First-principles data

When Ca2Au2Pb (space group P4/mbm) is calculated with GGA-PBE, the theoretical band gap is 0.00 eV. When TlOCl (space group R-3m) is calculated with r2SCAN+rVV10, the energy of formation is -0.89 eV/atom.